Computed values

Q: What does r2SCAN+rVV10 give for InZrTe2 in R3m, no. 160?
A: The formation energy per atom is -0.72 eV/atom.

Q: What does PBE give for a LaNiAs(10-11) slab in P-6m2, no. 187 (NM calculation)?
A: The specific surface energy is 0.93 J/m^2.

Q: What does HSE with spin-orbit coupling, exact exchange interpolated by composition give for Ga3InSb4 deformed to −2% strain?
A: The energy of the lowest X or L valley above the Γ valley is 0.237 eV.

Q: What does r2SCAN give for the (210) surface of BiPdTe in P213?
A: The specific surface energy is 0.55 J/m^2.

Q: What does r2SCAN give for BaSeO3 in P21/m?
A: The mean atomic volume is 17.5 Å3/atom.

Q: What does VASP (PBEsol) give for WSe2 grown at 900 °C (anion share 0.5) with Ta at a doping level of 10^20.7 cm⁻³ (remark: in holes, at the solubility limit)?
A: The log10 of the doping limit in cm⁻³ is 21.10.

Task: estimate the PBE result for a V9Pt(110) slab in P4/m, no. 83.
Answer: specific surface energy 2.64 J/m^2

Task: estimate the r2SCAN result for Mg2Au3PaO6 in C2/m.
Answer: net magnetization 0.00 μB/atom

Q: What does r2SCAN give for CuMg2O2F in R-3m, no. 166?
A: The bulk modulus is 99 GPa.

Task: estimate the PBEsol result for three-coordinated fluorine in 3-nm-thick HfO2 on top of 1.6-nm-thick SiO2 with a dipole potential step of −0.2 V.
Answer: equivalent oxide thickness (EOT) 2.28 nm

Task: estimate the vdW-DF-cx result for Y2AsI2 in R-3m.
Answer: theoretical energy gap 0.00 eV

Q: What does our DFT code (PBEsol) give for Si: silicon with 1 C and 2 H added, structure b1b8bf?
A: The energy difference ΔE with respect to the starting configuration is 0.96 eV.